DFT results

ordered Pt2Si0.5Ge0.5 (Cmmm), neutral Pt antisite on the Si site (Pt_Si), 24-site supercell | PBE | mean outward relaxation of the nearest neighbours around the defect 0.122 Å | displacement d_max of the most displaced host atom 0.336 Å
BaCu3O4 (Cmmm), neutral Cu vacancy (site 1 of 2), 32-atom cell | LDA | mean outward relaxation of the nearest neighbours around the defect 0.126 Å | displacement d_max of the most displaced host atom 0.128 Å
InGa2SbAs2 (P3m1), neutral Sb vacancy, 24-atom cell | PBEsol | mean outward relaxation of the nearest neighbours around the defect -0.192 Å | displacement d_max of the most displaced host atom 0.373 Å
Cd1 Se1 Te1 Zn1 (R3m), neutral Te antisite on the Se site (Te_Se), 28-site supercell | PBE | mean outward relaxation of the nearest neighbours around the defect 0.133 Å | displacement d_max of the most displaced host atom 0.141 Å
Ba2OTe (C2/m), neutral O vacancy, under +0.75% of biaxial strain in the (11-20) plane (on the ordered crystal's own axes), 36-atom cell | PBE | mean outward relaxation of the nearest neighbours around the defect 0.217 Å | displacement d_max of the most displaced host atom 0.264 Å
Si4 Ta1 Ti1 (F222), neutral Ti vacancy defect (Vac_Ti), 36-site supercell | PBE | mean outward relaxation of the nearest neighbours around the defect -0.030 Å | displacement d_max of the most displaced host atom 0.142 Å
Al1 Ga6 O12 Sc1 (P1), neutral O vacancy defect (Vac_O) (site 11 of 12), 40-site supercell | PBE | mean outward relaxation of the nearest neighbours around the defect -0.049 Å | displacement d_max of the most displaced host atom 0.390 Å
BiSb3SeTe5 (Cm), neutral Te vacancy (site 1 of 5), 30-atom cell | PBE+D3(BJ) | mean outward relaxation of the nearest neighbours around the defect -0.153 Å | displacement d_max of the most displaced host atom 0.159 Å
ordered Si0.5Ge0.5 (P3m1), neutral Si vacancy defect (Vac_Si), 36-site supercell | PBEsol | mean outward relaxation of the nearest neighbours around the defect -0.234 Å | displacement d_max of the most displaced host atom 0.282 Å
Al2 Ga1 N3 (P3m1), neutral Al vacancy defect (Vac_Al) (site 1 of 4), 48-site supercell | PBEsol | mean outward relaxation of the nearest neighbours around the defect 0.215 Å | displacement d_max of the most displaced host atom 0.245 Å
Be1 Na1 Sb1 (P63/mmc), neutral Sb vacancy defect (Vac_Sb), 24-atom supercell at -1.6% (0001) epitaxial strain | PBEsol | mean outward relaxation of the nearest neighbours around the defect -0.032 Å | displacement d_max of the most displaced host atom 0.049 Å
ordered Si2.5Ge1.5C (C2), neutral Ge antisite on the Si site (Ge_Si) (site 2 of 3), 30-site supercell | PBE | mean outward relaxation of the nearest neighbours around the defect 0.036 Å | displacement d_max of the most displaced host atom 0.036 Å
Ge1 Mg2 O6 Si1 (R3), neutral Ge antisite on the Mg site (Ge_Mg) (site 2 of 2), 40-site supercell | LDA | mean outward relaxation of the nearest neighbours around the defect 0.115 Å | displacement d_max of the most displaced host atom 0.133 Å
Cd1 Mg3 O6 Zn2 (P3m1), neutral Zn vacancy defect (Vac_Zn) (site 2 of 2), 36-site supercell | PBE | mean outward relaxation of the nearest neighbours around the defect 0.395 Å | displacement d_max of the most displaced host atom 0.461 Å
Al1 As1 Ga1 N1 (P3m1), neutral As vacancy defect (Vac_As), 36-site supercell | PBEsol | mean outward relaxation of the nearest neighbours around the defect -0.195 Å | displacement d_max of the most displaced host atom 0.438 Å
C1 N1 Ti1 Zr1 (P4/mmm), neutral N vacancy defect (Vac_N), 32-site supercell | r2SCAN | mean outward relaxation of the nearest neighbours around the defect 0.132 Å | displacement d_max of the most displaced host atom 0.169 Å
ordered Ge0.5Si0.5C (R3m), neutral Ge antisite on the C site (Ge_C) (next to 1 Ge and 3 Si), 28-site supercell | PBEsol | mean outward relaxation of the nearest neighbours around the defect 0.271 Å | displacement d_max of the most displaced host atom 0.274 Å
N2 Nb1 Zr1 (P-6m2), neutral Nb vacancy defect (Vac_Nb), 36-site supercell | PBE | mean outward relaxation of the nearest neighbours around the defect 0.119 Å | displacement d_max of the most displaced host atom 0.139 Å
antimony sulfoiodide (Pnma), neutral Sb vacancy defect (Vac_Sb), 24-site supercell | PBE+D3(BJ) | mean outward relaxation of the nearest neighbours around the defect 0.018 Å | displacement d_max of the most displaced host atom 0.392 Å
ordered MoS0.25Se1.75 (P3m1), neutral Mo vacancy defect (Vac_Mo) (site 3 of 4), 36-site supercell | r²SCAN+D3(BJ) | mean outward relaxation of the nearest neighbours around the defect 0.000 Å | displacement d_max of the most displaced host atom 0.025 Å
Al6 Nb1 W1 (P4/mmm), neutral Al vacancy defect (Vac_Al) (next to 8 Al and 4 W), 32-site supercell | PBEsol | mean outward relaxation of the nearest neighbours around the defect -0.025 Å | displacement d_max of the most displaced host atom 0.070 Å
chalcopyrite copper gallium diselenide, neutral Ga vacancy defect (Vac_Ga), 32-site supercell | PBE | mean outward relaxation of the nearest neighbours around the defect -0.118 Å | displacement d_max of the most displaced host atom 0.164 Å
GeSi11 (P-4m2), neutral Si vacancy (site 3 of 6), 48-atom cell | PBE | mean outward relaxation of the nearest neighbours around the defect -0.114 Å | displacement d_max of the most displaced host atom 0.141 Å
Ni3 Pd2 Pt1 Si3 (Amm2), neutral Pt antisite on the Si site (Pt_Si) (next to 6 Ni, 2 Pd and 1 Pt), 36-site supercell | PBEsol | mean outward relaxation of the nearest neighbours around the defect 0.133 Å | displacement d_max of the most displaced host atom 0.424 Å